Computed values

- monoclinic Ga₂O₃, Liᵢ–Fe(Ga) center, in its lowest form at each charge: r²SCAN (remark: the supercell may bias an open shell's anisotropy; not checked against measurements) slope of the formation energy with tensile biaxial strain in the (001) plane (charge +1, Fermi level at the valence band top) -180 meV/%, slope of the formation energy with tensile strain under uniaxial stress along [100] (charge +1, Fermi level at the valence band top) -101 meV/%
- CuAl2 (I4/mcm), C16 structure, in tension along [110], other stresses relaxed: r²SCAN (remark: past the first instability in r2SCAN) strain energy (at 5% tensile strain) 16.2 meV/atom, strain energy (at 7.5% tensile strain) 33.4 meV/atom, strain energy (at 10% tensile strain) 56.5 meV/atom, strain energy (at 12.5% tensile strain) 84.2 meV/atom
- unpassivated (110) face of rutile-structured TiO₂, ordered monolayer of the carboxylic acid C11H5F17O2 (R-COOH → RCOO* + H*, R = 1H,1H,2H,2H-perfluorodecyl, H* on a surface anion), 2.09 molecules per nm², 2 per cell: rev-vdW-DF2 (remark: this kind of calculation missed its lab check; sensitive to the slab's thickness; such changes were mostly too negative) change in work function on coating (the step in the vacuum level, with no band bending) -0.62 eV
- near-interface C interstitial in the nitrided SiO₂/4H-SiC(112̄0) stack, 0.9 Å into the 4H-SiC from interface 2, bonded to 1 C + 2 Si at charge +2, bonded to 4 Si at charge -2: TASK (remark: one site in one model; a metastable level in HSE06; the defect moves or rebonds away from this site; not converged with the cell's size; the same calculation in HSE06 missed its lab check) transition level above valence band of 4H-SiC (0/-1) 2.20 eV, transition level above valence band of 4H-SiC (-1/-2) 1.59 eV
- amorphous InGaO_x (In/Ga = 1/1), O atom (neighbours Ga at 1.83 Å (which has 4 O), In at 2.03 Å (5 O), In at 2.24 Å (6 O)), defect-free, quenched sample 5, 1 eV broadening, energy scale calibrated to ZnO's measured peak: r2SCAN with a full core hole (remark: such values missed their lab check; a learned potential made the glass) onset of the O K-edge absorption (where the cross-section reaches 0.25 Mb) 531.62 eV, centroid of the O K-edge absorption (over 528 to 548 eV) 538.36 eV, peak energy of the O K-edge absorption (1st of 2 peaks) 534.6 eV, peak energy of the O K-edge absorption (2nd of 2 peaks) 541.3 eV
- GaAs, V(As)–Be(Ga) center, net spin 1 μB at charge -1 and 0 μB at charge -2: r²SCAN (remark: one charge is never the lowest (negative U); the pair isn't bound at some charges; such values missed their lab check) relaxation energy (charge -1, from the geometry of charge -2) 0.34 eV, relaxation energy (charge -2, from the geometry of charge -1) 0.46 eV
- CH₂C(O)CHC(O)O on Pt(111): RPBE//rev-vdW-DF2 (remark: the same calculation in rev-vdW-DF2 missed its lab check) formation energy (against CH4(g), H2O(g) and H2(g)) 7.85 eV
- hydrogen-terminated 4H-SiC(0001̄) with one C-H bond per top-layer C atom, etch step F2(g) → F (on a further H) + F (on the site's neighbour Si), with the surface's C-Si and C-H parted, which frees HF (the first reaction of F2 near the C-Si back bond of (*Si)3CH), 0.98 nm² cell: r2SCAN+rVV10 (remark: on the hexagonally stacked one of this polytype's two terraces) highest occupied level of the slab (before the step, relative to vacuum) -4.08 eV, lowest unoccupied level of the slab (before the step, relative to vacuum) -1.15 eV
- single Zn atom on free-standing monolayer 1H-MoSe₂ with one Se of the top layer substituted by O: r2SCAN+rVV10 (remark: not checked against measurements) barrier to pass through the sheet from where it lands (from above) 3.52 eV, barrier to pass through the sheet from where it lands (from below) 3.24 eV
- zinc blende BN, C(N)–C(N) center, in its lowest form at each charge: DD-r2SCAN (remark: not checked against measurements) transition level above valence band (+1/0) 0.45 eV, pressure coefficient of the transition level's height above the valence band (+1/0) -8 meV/GPa, pressure coefficient of the transition level's depth below the conduction band (+1/0) 12 meV/GPa
- monoclinic HfO₂ (P2₁/c), Hᵢ–Ba(Hf) center, charge 0, spin 1/2, about C1 symmetry, nucleus: O with 1 O at 2.04 Å and 4 Hf at 2.12 to 2.77 Å, with the most spin: r2SCAN on HSE06 geometries (remark: this charge is never the stable one) quadrupole coupling eQVzz/h of ¹⁷O -7.07 MHz, net spin on the atom (in its Voronoi cell) 0.509 electrons
- amorphous mixed oxide of indium, gallium and zinc in the atomic proportions 1:1:4, O atom (bonded to 1 In and 3 Zn; 3.44 Å from the defect) at an O vacancy with one H 2.9 Å away (charge -1; as H on metal; the missing O was bonded to 4 Zn; the metals nearest to the vacant site are Zn at 1.1 Å, Zn at 1.6 Å, Zn at 2.2 Å, Zn at 3.2 Å and Zn at 3.3 Å): r²SCAN (remark: not checked against measurements; a learned potential made the glass; metals trap two of the electrons, and in HSE06 such forms are almost never as stable as charge +1; includes a lasting rearrangement of the glass; without the cell's charged background, about 0.2 eV higher per unit of positive charge; with the core hole its sign may differ) initial-state O 1s binding-energy shift (relative to its element's mean in the defect-free film) 0.28 eV, initial-state O 1s binding-energy shift (relative to the same atom without the defect) -0.18 eV